1. Sc4CS3 (space group I4/mmm, #139), (100) facet, 7.6 Å film: HISS density of electronic states g(E) within roughly 0.2 eV on either side of the Fermi level 0.270 states/eV per atom
2. ScGeTe (space group P4/nmm, #129), (100) facet, 5.7 Å film: DFT (r2SCAN) (remark: doubtful) density of electronic states g(E) within roughly 0.2 eV on either side of the Fermi level 0.584 states/eV per atom
3. Zr2GaN (space group R3m), (11-20) surface, 4.8 Å film: HISS density of electronic states g(E) within roughly 0.2 eV on either side of the Fermi level 0.479 states/eV per atom
4. Au3Ca2Sr (space group P4/mmm, #123), (110) facet, 12.9 Å film: MS1 density of electronic states g(E) within roughly 0.2 eV on either side of the Fermi level 0.701 states/eV per atom
5. Ti2Se3 (space group P21/m, #11), (010) facet, 3.5 Å film: DFT (r2SCAN) density of electronic states g(E) within roughly 0.2 eV on either side of the Fermi level 0.759 states/eV per atom
6. AlBiS2 (space group P2/c), (001) surface, 11.8 Å film: WC density of electronic states g(E) within roughly 0.2 eV on either side of the Fermi level 0.158 states/eV per atom
7. Al3AuRu2 (space group P4/mmm, #123): DFT (r2SCAN) density of electronic states g(E) within roughly 0.2 eV on either side of the Fermi level 0.215 states/eV per atom
8. Sn4AuPd2 (space group C2/m, #12), (110) facet, 11.2 Å film: SG4 density of electronic states g(E) within roughly 0.2 eV on either side of the Fermi level 0.418 states/eV per atom
9. PdMg3 (space group P63/mmc, #194), (11-20) facet, 11.5 Å film: DFT (PBEsol) (remark: doubtful) density of electronic states g(E) within roughly 0.2 eV on either side of the Fermi level 0.528 states/eV per atom
10. TaSi (space group P213, #198): DFT (PBEsol) density of electronic states g(E) within roughly 0.2 eV on either side of the Fermi level 0.330 states/eV per atom
11. Ni2PtFe2Mn (space group P4mm, #99), (110) facet, 5.6 Å film: N12 (remark: not the ground state) density of electronic states g(E) within roughly 0.2 eV on either side of the Fermi level 0.964 states/eV per atom, largest local spin magnetic moment μ_spin 3.824 μB
12. Ru3Ti2Y (space group P4/mmm, #123), (110) facet, 8.8 Å film: MS-PBEl (remark: doubtful) density of electronic states g(E) within roughly 0.2 eV on either side of the Fermi level 0.861 states/eV per atom
13. TiGa2 (space group I41/amd), (001) surface, 12.1 Å film: DFT (r2SCAN) density of electronic states g(E) within roughly 0.2 eV on either side of the Fermi level 0.388 states/eV per atom
14. YHfPt4Ga2 (space group P-6m2), (11-20) surface, 8.6 Å film: hybrid DFT (HSE06) density of electronic states g(E) within roughly 0.2 eV on either side of the Fermi level 0.471 states/eV per atom
15. Pt8Nb (space group I4/mmm, #139), (001) facet, 3.9 Å film: rMS-RPBEl density of electronic states g(E) within roughly 0.2 eV on either side of the Fermi level 1.044 states/eV per atom
16. tin carbide (SnC) (space group R-3m, #166), (11-20) facet, 5.3 Å film: r2SCAN+rVV10 density of electronic states g(E) within roughly 0.2 eV on either side of the Fermi level 0.341 states/eV per atom